## LaCoN3 (P-1, no. 2), neutral vacant Co site (VCo), 30-atom cell
r2SCAN results
mean outward relaxation of the nearest neighbours around the defect: 0.102 angstrom
maximum displacement of a host atom from its unrelaxed position: 0.699 angstrom